DFT results

We ran DFT (r2SCAN) on Hf5Sn3 (P63/mcm) and found that its degree of elongation of the equilibrium particle shape is 1, its equilibrium morphology flatness is 1.04, its fraction of the Wulff shape covered by the predominant {hkl} family is 34.5 %, its surface energy weighted by Wulff facet area fractions is 1.62 J m⁻², its E<sub>form</sub> (5 nm NP) is -0.160 eV per atom and its sphericity Ψ of the equilibrium particle shape is 0.97. When the (100) surface plane of Ti<sub>7</sub>TaN<sub>8</sub> (Fm-3m, No. 225) is calculated with RPBE, the hydrogen adsorption energy calculated with the RPBE functional is -0.27 eV, the energy of adsorption of OH (GGA-RPBE) is -1.177 eV and the RPBE ΔΔE_ads (H − OH) is 0.91 eV. We ran DFT (r2SCAN) on GdClF2 (Cmcm) (remark: the magnetic order is undecided) and found that its magnetic moment per atom is 1.75 Bohr magnetons per atom. When Rh<sub>2</sub>Pt<sub>7</sub> (P-31m, No. 162) is calculated with DFT (r2SCAN), the atomic volume is 15.1 A^3/atom. When Zn<sub>2</sub>V<sub>4</sub>O<sub>9</sub> (C2/c, No. 15) is calculated with r2SCAN+U, the mass density is 5.13 g/cm3 and the energy relative to competing phases is 42 meV/atom. We ran r2SCAN+rVV10 on a Li interstitial defect (Li<sub>i</sub>) in BiIn<sub>3</sub>Te<sub>2</sub> (I4/mmm, No. 139) and found that its binding energy of a single interstitial Li atom is 0.64 eV, its voltage for inserting one lithium atom is 0.64 V, its effective volume of one added lithium atom is 16.8 Å³ and its total magnetic moment of the cell with one extra Li atom relative to the pristine cell is 0.00 Bohr magnetons. When the (112) surface of Hg2SeS (P-4m2) is calculated with DFT (r2SCAN), the γ<sub>surf</sub> is 0.21 J m⁻². When GaAl2P3 (Cc) is calculated with DD-RSH-CAM with spin-orbit coupling, the computed DD-RSH-CAM E<sub>g</sub>(min. direct) − E<sub>g</sub>(fundamental) is 0.36 eV. We ran optB86b-vdW on BiSbTeSe<sub>2</sub> (R3m, No. 160) and found that its atomic volume is 29.8 A^3/atom. When BaWTeO5F2 (P21/c) is calculated with DFT (r2SCAN), the bulk modulus B<sub>0</sub> is 44 GPa. We ran r2SCANh on Ca<sub>8</sub>Ti<sub>8</sub>Te<sub>7</sub>SeO<sub>48</sub> (P312, No. 149) and found that its E<sub>f</sub> is -2.42 eV per atom. We ran DFT (PBEsol) on Zr<sub>3</sub>SiO (Cmcm, No. 63) and found that its G is 88 GPa and its modulus of elasticity in tension is 225 GPa. When rhombohedral LaAlO3 (R-3c) is calculated with evGW0 from r2SCAN, the smallest direct gap from eigenvalue self-consistent GW0 is 6.54 eV. In the lab, it shows a band gap of 5.6 eV (perovskite). We ran DFT (r2SCAN) on Pd<sub>8</sub>Ge<sub>3</sub> (P-3, No. 147) and found that its G is 37 GPa and its modulus of elasticity in tension is 102 GPa. When a H interstitial defect (H<sub>i</sub>) in Cd<sub>2</sub>Sn<sub>2</sub>AsP<sub>3</sub> (C2, No. 5) is calculated with the study of a defect in DD-RSH-CAM (with r2SCAN+rVV10's lattice and size correction), the ΔE<sub>form</sub>(H_i, q = +1, E<sub>F</sub> = E<sub>VBM</sub>) from DD-RSH-CAM with a H<sub>2</sub>(g) reservoir is 0.60 eV. When La<sub>4</sub>PdCu<sub>3</sub> (Pm, No. 6) is calculated with DFT (r2SCAN), the magnetic moment per atom is 0.00 Bohr magnetons per atom.